## reaction Ti(CH3)* → Ti* + CH3* on Si-terminated C49-TiSi2(021) (axes a < c < b)
rev-vdW-DF2 results
remark: this method missed its lab check
barrier height from the adsorbed reactant to the transition state: 1.09 eV

## reaction Ru(EtCp)(dmpd)* → Ru(CH3C(CH)CHC(CH2)CH3)(EtCp)* + H* on Ru(0001) precovered with 0.6 (EtCp) per nm², 1.59 nm² cell, dmpd: 2,4-dimethylpentadienyl
optB88-vdW//rev-vdW-DF2 results
remark: the same calculation in rev-vdW-DF2 missed its lab check on clean surfaces' barriers
barrier height from the adsorbed reactant to the transition state: 0.54 eV
TS energy shift, covered minus clean surface, gas-referenced: 0.14 eV

## AlH2(N(CH3)3)(a) → AlH(N(CH3)3)(a) + H(a) on RuAl (100) with Al termination
rev-vdW-DF2 results
remark: this method missed its lab check
barrier height from the adsorbed reactant to the transition state: 0.95 eV

## AlBrI3* → AlI3* + Br* on the Al-terminated Al3Ta(110) surface
r2SCAN+rVV10//rev-vdW-DF2 results
remark: the same calculation in rev-vdW-DF2 missed its lab check; a bond is so stretched that an adsorbate may be little more than its pieces
barrier height from the adsorbed reactant to the transition state: 0.06 eV

## bond scission in MoOCl4* yielding MoCl4* + O* on hexagonal MoSi2(10-11) terminated by Si atoms
RPBE//rev-vdW-DF2 results
remark: it probably has a faster way to split; only an estimate, as no saddle converged; further bonds break past the saddle
barrier height from the adsorbed reactant to the transition state: 0.56 eV
transition-state level on the energy profile, with the gas-phase reactant as zero: -0.83 eV

## elementary step cyclo[CH2CH2CH2CHCH]* → cyclo[CH2CH2CHCHCH]* + H* on the Rh(211) surface
RPBE//rev-vdW-DF2 results
barrier height from the adsorbed reactant to the transition state: 0.34 eV
transition-state level on the energy profile, with the gas-phase reactant as zero: -0.37 eV

## reaction Mo((CH3)3CN)2(N(CH3)2)2* → Mo((CH3)3CN)2(CH3NCH2)(N(CH3)2)* + H* on Mo/N-terminated β-Mo2N(001)
RPBE//rev-vdW-DF2 results
remark: the program warned about an electronic state
barrier height from the adsorbed reactant to the transition state: 0.98 eV
transition-state level on the energy profile, with the gas-phase reactant as zero: 0.11 eV

## Si2H6* dissociation to SiH3SiH2* + H* at the (111) surface of copper
r2SCAN+rVV10//rev-vdW-DF2 results
remark: the same calculation in rev-vdW-DF2 missed its lab check; an adsorbate has partly split; it probably has a faster way to split
barrier height from the adsorbed reactant to the transition state: 0.11 eV

## surface reaction SiCl3N(CH3)2(a) → N(CH3)2(a) + SiCl3(a) over Si-terminated IrSi(011) (axes b < a < c)
RPBE//rev-vdW-DF2 results
remark: only an estimate, as no saddle converged; further bonds break past the saddle; the reactant is unbound in this method, so this means little
barrier height from the adsorbed reactant to the transition state: 0.34 eV

## CF3* dissociation to CF2* + F* at the (0001) surface of cobalt
rev-vdW-DF2 results
remark: this method missed its lab check
barrier height from the adsorbed reactant to the transition state: 0.20 eV

## SiI2* → SiI* + I* on the Si-terminated TaSi2(10-12) surface
optB88-vdW//rev-vdW-DF2 results
remark: the same calculation in rev-vdW-DF2 missed its lab check
barrier height from the adsorbed reactant to the transition state: 0.01 eV
transition-state level on the energy profile, with the gas-phase reactant as zero: -2.18 eV

## SiCl3F* → SiCl2F* + Cl* on the Si-terminated Mo5Si3(110) surface
RPBE//rev-vdW-DF2 results
remark: the reactant is unbound in this method, so this means little
barrier height from the adsorbed reactant to the transition state: 0.83 eV

## surface reaction Al(CH3CH(CH2)CH3)3F(ads) → Al(CH3CH(CH2)CH3)2F(ads) + CH3CH(CH2)CH3(ads) on aluminum-terminated Al3Ti(110)
rev-vdW-DF2 results
remark: this method missed its lab check; an earlier saddle may be higher; only an estimate, as no saddle converged
barrier height from the adsorbed reactant to the transition state: 0.43 eV

## the reaction AlH(Me-amd)* → Al(Me-amd)* + H* on Ir(111), Me-amd: N,N'-dimethylacetamidinate
rev-vdW-DF2 results
remark: this method missed its lab check; a bond is so stretched that an adsorbate may be little more than its pieces
barrier height from the adsorbed reactant to the transition state: 0.18 eV

## reaction AlH2(acac)* → AlH(acac)* + H* on Ni(111), acac: acetylacetonate
rev-vdW-DF2 results
remark: this method missed its lab check; a bond is so stretched that an adsorbate may be little more than its pieces; a pose with a barely broken bond is lower
barrier height from the adsorbed reactant to the transition state: 0.00 eV

## surface decomposition of CH3CCH* to CH2CCH* + H* on the Al termination of θ-CuAl2(001)
rev-vdW-DF2 results
remark: this method missed its lab check
barrier height from the adsorbed reactant to the transition state: 1.14 eV
transition-state level on the energy profile, with the gas-phase reactant as zero: -1.07 eV

## bond scission of adsorbed SiCl2CH3 that gives CH3* and SiCl2* on the Si-terminated (10-12) surface of NbSi2
optB88-vdW//rev-vdW-DF2 results
remark: the same calculation in rev-vdW-DF2 missed its lab check
barrier height from the adsorbed reactant to the transition state: 1.11 eV

## elementary step SiCl2N(C(CH3)(NCH3))(CH3)* → SiCl2* + Me-amd* over Si-terminated RhSi(011) (structure type MnP, b < a < c setting), Me-amd: N,N'-dimethylacetamidinate
rev-vdW-DF2 results
remark: this method missed its lab check
barrier height from the adsorbed reactant to the transition state: 0.54 eV

## dissociation of adsorbed SiI into adsorbed I and Si on Mo(110)
rev-vdW-DF2 results
remark: this method missed its lab check; the saddle is mainly another motion than the bond's breaking
barrier height from the adsorbed reactant to the transition state: 0.13 eV

## the reaction Al(C2H5)F* → AlF* + C2H5* on Al-terminated γ-TiAl(110)
RPBE//rev-vdW-DF2 results
barrier height from the adsorbed reactant to the transition state: 0.53 eV

## elementary step *Ti(NH2)Br → *Ti(HBr)(NH) on the N/Ti-terminated (100) surface of TiN
r2SCAN+rVV10//rev-vdW-DF2 results
remark: the same calculation in rev-vdW-DF2 missed its lab check
barrier height from the adsorbed reactant to the transition state: 3.48 eV

## HCHO(ads) → CH2(ads) + O(ads) on CoSi(100) with mixed Co/Si termination
rev-vdW-DF2 results
remark: this method missed its lab check
barrier height from the adsorbed reactant to the transition state: 0.67 eV
transition-state level on the energy profile, with the gas-phase reactant as zero: -0.81 eV

## Si3H8* → SiH3SiHSiH3* + H* on the Si-terminated NiSi2(111) surface
RPBE//rev-vdW-DF2 results
remark: the reactant is unbound in this method, so this means little
barrier height from the adsorbed reactant to the transition state: 0.60 eV

## the reaction Co(CH2CHCH2)* → Co(CH2CHCH)* + H* on Si-terminated CoSi2(111)
optB88-vdW//rev-vdW-DF2 results
remark: the same calculation in rev-vdW-DF2 missed its lab check
barrier height from the adsorbed reactant to the transition state: 1.31 eV